Computed values

Formula  Symmetry  Case  Theory  Remark  Result
tetragonal intermetallic SrAg2GaSn  I4mm  point defect Cu_Ag, on 1 of 10 sublattice sites  r²SCAN  -  density of states within about 0.4 eV of the Fermi energy 0.410 states/eV per atom
monoclinic Cd4Zn2S5Te  Cm  neutral point defect Va_Cd (site 2 of 4), supercell size: 24 atoms  vdW-DF2  doubtful: the moment doesn't fit the electron count, so bands are partly filled on this k-mesh  calculated largest spacing between adjacent energy levels near the Fermi level 0.941 eV; calculated energy gap between occupied and unoccupied states 0.000 eV